Computed values

1. vacant O site with 2 fluorine atoms introduced, located close to where amorphous Al$_2$O$_3$ meets the (001) face of bixbyite In$_2$O$_3$, within non-crystalline Al$_2$O$_3$, 1.9 Å from interface no. 1: DFT-r2SCAN (remark: one site in one model; shallow levels aren't counted) charge state q of lowest formation energy for E$_F$ from VBM to CBM of bixbyite In$_2$O$_3$ 0.00 e